Computed values

| formula | system | method | remark | result |
|---|---|---|---|---|
| AlCl3 adsorbed on the hydroxylated monoclinic ZrO2 (-111) surface (4.5 bridging OH/nm²) | non-dissociative adsorption, θ = 0.75 nm⁻² | r²SCAN+rVV10 | a bond of the surface opens | minimum Cl-Zr distance between adsorbate Cl and surface Zr 2.70 Å; minimum Al-O distance between adsorbate Al and surface O 1.80 Å; shortest hydrogen bond donated by surface O-H groups, H···Cl distance 2.39 Å; largest Δr(Al–Cl) upon adsorption 0.212 Å |
| AlCl3 adsorbed on bare ZrN(100) | coverage 0.73 per nm², intact | r²SCAN+rVV10 | - | minimum Cl-Zr distance between adsorbate Cl and surface Zr 2.74 Å; minimum Al-N distance between adsorbate Al and surface N 1.84 Å; largest Δr(Al–Cl) upon adsorption 0.127 Å |